Computed values

HfSSe, point defect V$_{Hf}^{×}$ (next to 4 S and 2 Se) in a sheet, 27 atoms/cell
functional: HSE06@PBE
remark: doubtful
electron affinity χ: 4.33 eV

rock-salt silver(I) chloride (Fm$\bar{3}$m), (110) surface plane, 9.6 Å slab
functional: PBEsol
electron affinity χ: 4.67 eV
experiment: AgCl (Fm-3m): electron affinity 3 eV

cotunnite-type calcium hydride (Pnma), (010) surface plane, 8.9 Å slab
functional: PBE
electron affinity χ: 1.24 eV

MgCd$_3$O$_4$ (Amm2), (010) surface plane, 8.7 Å slab
functional: r2SCAN+D3(BJ)
electron affinity χ: 5.39 eV

AuCu$_3$OS (R3m), (11$\bar{2}$0) surface plane, 13.1 Å slab
functional: HSE06
electron affinity χ: 3.78 eV

InAlSe3 (R3c), (11-20) surface, 6.6 Å film
functional: HSE06@PBE
electron affinity χ: 4.67 eV

Ge$_5$STe$_4$ (Cm), (010) surface plane, 4.1 Å slab
functional: PBE
electron affinity χ: 3.94 eV

MgCdZn$_2$S$_4$ (R3m), (11$\bar{2}$0) surface plane, 3.9 Å slab
functional: PBEsol
electron affinity χ: 3.45 eV

In$_3$Ga$_3$S$_2$Se$_4$ (Cm), 2D sheet, 1 layer thick
functional: PBE+D3(BJ)
remark: doubtful
electron affinity χ: 4.23 eV

Ga$_3$Al$_2$As$_5$ (Imm2), (100) surface plane, 4.1 Å slab
functional: SCAN
electron affinity χ: 3.67 eV

W$_2$MoS$_4$Se$_2$ (Cm), 2D sheet, 1 layer thick
functional: HSE06@PBE
electron affinity χ: 3.37 eV

tetragonal strontium dicarbide (I4/mmm), (110) surface plane, 8.7 Å slab
functional: PBEsol
electron affinity χ: 2.94 eV